Calculated properties

Within PET-OMAD-S (machine-learned potential), TaSi2C3(100) surface (space group I-4m2, #119) (6.3 Å slab) is found to have a surface energy per unit area of 2.01 J/m^2.
Within DFT-PBEsol, the (110) surface of Mg4Sc5Rh (space group P4/mmm) (9.2 Å film) is found to have a calculated band-gap energy of 0.00 eV.
A neutral native O interstitial (O(i)) in Cu6BiO8 (space group Fm-3m, #225) (30-site supercell, all Δμ = 0 relative to the elemental phases) was studied in r2SCAN+D3(BJ), where its energy of formation equals 0.53 eV.
A Ga dopant on a Pt site (GaPt) in CrIrPt2 (space group P4/mmm, #123) (1 of 16 replaced) was studied in DFT-PBEsol, where its average DOS within approximately ±0.4 eV of the Fermi level equals 0.945 states/eV per atom, its electron spin polarization in an energy window around EF equals 54.17 %, its net spin magnetisation per cell equals 18.19 μ_B and its largest local magnetic moment (spin contribution) equals 2.463 μ_B.
Within EV93, ordered Si0.5Ge0.25Sn0.25(010) surface (space group Fmm2, #42) (14.5-Å-thick slab passivated with hydrogen) is found to have a valence band maximum below the vacuum level of 4.07 eV.
Within DFT-PBEsol, Nb8Ni(110) surface (space group I4/mmm, #139) (13.5 Å slab) is found to have an average DOS within approximately ±0.2 eV of the Fermi level of 1.132 states/eV per atom.
Ta4Mo3 (space group R-3m, #166) was studied in WC, where its calculated band-gap energy equals 0.00 eV.
Sc6Fe3Zn3BC2 (space group C2/m, #12) was studied in DFT-r2SCAN, where its calculated band-gap energy equals 0.00 eV.
A neutral Ga vacancy (VGa) (site 1 of 4) in ordered In0.2Ga0.8As0.2Sb0.8 (space group Cm, #8) (30-site supercell, all Δμ = 0 relative to the elemental phases) was studied in DFT-r2SCAN (remark: doubtful), where its energy of formation equals 2.29 eV.
Ru5Co (space group P-3m1, #164) was studied in DFT-PBEsol, where its average DOS within approximately ±0.4 eV of the Fermi level equals 0.930 states/eV per atom, its electron spin polarization in an energy window around EF equals -4.09 % and its largest local magnetic moment (spin contribution) equals 1.132 μ_B.
A neutral Cl vacancy (VCl) (site 1 of 3) in a sheet of AgCoCl3 (calculated in a cell of 20 atoms) was studied in r2SCAN+rVV10 (remark: not the ground state), where its calculated largest gap near EF equals 1.085 eV and its calculated gap between the highest occupied and lowest unoccupied levels equals 1.085 eV.
Within WC, the (100) surface of Ru3Ir (space group Pmmn) (4.3 Å film) is found to have a calculated band-gap energy of 0.00 eV.
RhPt8Pd2 (space group C2/m, #12) was studied in SevenNet-l3i5 (machine-learned potential), where its atomic volume equals 15.5 Å^3/atom.
Within DFT-HSE06, a neutral Ba vacancy (VBa) in Cs2BaThS4 (space group P2/m, #10) (32-site supercell, all Δμ = 0 relative to the elemental phases) (remark: doubtful: it includes the strain energy of another functional's geometry) is found to have an energy of formation of 8.29 eV.
Within rev-vdW-DF2, NbAsSe5 (space group P21/m) (remark: doubtful: it includes the strain energy of another functional's geometry) is found to have an enthalpy of formation of -0.42 eV/atom.
Sc substituting for Sn in Cu2ZnSnSe4 (space group I-42m) (1 in 4) was studied in DFT-HSE06, where its calculated largest gap near EF equals 0.800 eV and its calculated gap between the highest occupied and lowest unoccupied levels equals 0.000 eV. In experiments on undoped Cu2ZnSnSe4 (kesterite, I-4), the band gap is 1.0 eV (approximate value).